Simulation summary

Within MACE-MPA-0 (machine-learned potential), Bi_Sb in BaLaSb (space group I4/mmm) (substituted fraction x = 1/10) is found to have an energy of substitution of 0.3 eV.